Calculations on gaseous IrF3Cl (name: chlorotrifluoroiridium) with binary-encounter-Bethe (BEB) theory on G0W0 levels//ωB97X-D3(BJ) (remark: not checked against measurements) yield a total electron-impact ionization cross section at 12 eV of 0.00275 Å², a total electron-impact ionization cross section at 15 eV of 0.576 Å², a total electron-impact ionization cross section at 20 eV of 2.67 Å², a total electron-impact ionization cross section at 30 eV of 6.31 Å², a total electron-impact ionization cross section at 50 eV of 9.88 Å² and a total electron-impact ionization cross section at 70 eV of 11.1 Å².

With binary-encounter-Bethe (BEB) theory on G0W0 levels//ωB97X-D3(BJ), we obtain for gaseous MoCl5(SH) (name: pentachloro(sulfanyl)molybdenum) (remark: not checked against measurements) a total electron-impact ionization cross section at 12 eV of 0.798 Å², a total electron-impact ionization cross section at 15 eV of 4.41 Å², a total electron-impact ionization cross section at 20 eV of 11.2 Å², a total electron-impact ionization cross section at 30 eV of 19.6 Å², a total electron-impact ionization cross section at 50 eV of 25.9 Å² and a total electron-impact ionization cross section at 70 eV of 26.7 Å².

Calculations on gaseous PtO2 (name: platinum dioxide) with binary-encounter-Bethe (BEB) theory on G0W0 levels//ωB97X-D3(BJ) (remark: not checked against measurements) yield a total electron-impact ionization cross section at 12 eV of 0.0564 Å², a total electron-impact ionization cross section at 15 eV of 0.675 Å², a total electron-impact ionization cross section at 20 eV of 2.32 Å², a total electron-impact ionization cross section at 30 eV of 4.84 Å², a total electron-impact ionization cross section at 50 eV of 7.16 Å² and a total electron-impact ionization cross section at 70 eV of 7.90 Å².

Calculations on gaseous RuOCl3 (name: trichlorooxoruthenium) with binary-encounter-Bethe (BEB) theory on G0W0 levels//ωB97X-D3(BJ) (remark: not checked against measurements) yield a total electron-impact ionization cross section at 12 eV of 0.266 Å², a total electron-impact ionization cross section at 15 eV of 2.04 Å², a total electron-impact ionization cross section at 20 eV of 5.87 Å², a total electron-impact ionization cross section at 30 eV of 11.0 Å², a total electron-impact ionization cross section at 50 eV of 15.3 Å² and a total electron-impact ionization cross section at 70 eV of 16.2 Å².

With binary-encounter-Bethe (BEB) theory on G0W0 levels//ωB97X-D3(BJ), we obtain for gaseous HfH3Cl (name: chlorotrihydridohafnium) (remark: not checked against measurements) a total electron-impact ionization cross section at 12 eV of 0.188 Å², a total electron-impact ionization cross section at 15 eV of 1.75 Å², a total electron-impact ionization cross section at 20 eV of 4.33 Å², a total electron-impact ionization cross section at 30 eV of 7.28 Å², a total electron-impact ionization cross section at 50 eV of 9.16 Å² and a total electron-impact ionization cross section at 70 eV of 9.36 Å².

Calculations on gaseous SiHMe(OEt)2 (name: diethoxy(methyl)silane (DEMS)) with binary-encounter-Bethe (BEB) theory on Hartree-Fock orbitals with an ωB97M-V threshold (remark: not checked against measurements) yield a total electron-impact ionization cross section at 12 eV of 0.200 Å².

With binary-encounter-Bethe (BEB) theory on G0W0 levels//ωB97X-D3(BJ), we obtain for gaseous Si(CH2tBu)Cl3 (name: trichloro(neopentyl)silane) (remark: not checked against measurements) a total electron-impact ionization cross section at 12 eV of 0.180 Å², a total electron-impact ionization cross section at 15 eV of 2.93 Å², a total electron-impact ionization cross section at 20 eV of 9.43 Å², a total electron-impact ionization cross section at 30 eV of 18.6 Å², a total electron-impact ionization cross section at 50 eV of 25.8 Å² and a total electron-impact ionization cross section at 70 eV of 27.1 Å².

Calculations on gaseous ZrCl3Br (name: bromotrichlorozirconium) with binary-encounter-Bethe (BEB) theory on G0W0 levels//ωB97X-D3(BJ) (remark: not checked against measurements) yield a total electron-impact ionization cross section at 12 eV of 0.135 Å², a total electron-impact ionization cross section at 15 eV of 2.63 Å², a total electron-impact ionization cross section at 20 eV of 7.38 Å², a total electron-impact ionization cross section at 30 eV of 13.2 Å², a total electron-impact ionization cross section at 50 eV of 17.5 Å² and a total electron-impact ionization cross section at 70 eV of 18.1 Å².

With binary-encounter-Bethe (BEB) theory on G0W0 levels//ωB97X-D3(BJ), we obtain for gaseous Pb(OH)2 (name: dihydroxolead) (remark: not checked against measurements; too low, as an outer core shell is left out) a total electron-impact ionization cross section at 12 eV of 0.442 Å², a total electron-impact ionization cross section at 15 eV of 1.51 Å², a total electron-impact ionization cross section at 20 eV of 3.35 Å², a total electron-impact ionization cross section at 30 eV of 5.82 Å², a total electron-impact ionization cross section at 50 eV of 7.88 Å² and a total electron-impact ionization cross section at 70 eV of 8.37 Å².

With binary-encounter-Bethe (BEB) theory on G0W0 levels//ωB97X-D3(BJ), we obtain for gaseous BMe2(NCO) (name: (isocyanato)dimethylborane) (remark: not checked against measurements) a total electron-impact ionization cross section at 12 eV of 0.135 Å², a total electron-impact ionization cross section at 15 eV of 0.981 Å², a total electron-impact ionization cross section at 20 eV of 3.68 Å², a total electron-impact ionization cross section at 30 eV of 7.91 Å², a total electron-impact ionization cross section at 50 eV of 11.6 Å² and a total electron-impact ionization cross section at 70 eV of 12.6 Å².

Calculations on gaseous ZnCl(OCH2CF3) (name: chloro(2,2,2-trifluoroethoxo)zinc) with binary-encounter-Bethe (BEB) theory on G0W0 levels//ωB97X-D3(BJ) (remark: not checked against measurements) yield a total electron-impact ionization cross section at 12 eV of 0.105 Å², a total electron-impact ionization cross section at 15 eV of 1.13 Å², a total electron-impact ionization cross section at 20 eV of 3.49 Å², a total electron-impact ionization cross section at 30 eV of 7.90 Å², a total electron-impact ionization cross section at 50 eV of 12.5 Å² and a total electron-impact ionization cross section at 70 eV of 14.1 Å².

With binary-encounter-Bethe (BEB) theory on G0W0 levels//ωB97X-D3(BJ), we obtain for gaseous HCOOH (name: formic acid) (remark: not checked against measurements) a total electron-impact ionization cross section at 12 eV of 0.0199 Å², a total electron-impact ionization cross section at 15 eV of 0.312 Å², a total electron-impact ionization cross section at 20 eV of 1.20 Å², a total electron-impact ionization cross section at 30 eV of 2.89 Å², a total electron-impact ionization cross section at 50 eV of 4.63 Å² and a total electron-impact ionization cross section at 70 eV of 5.25 Å².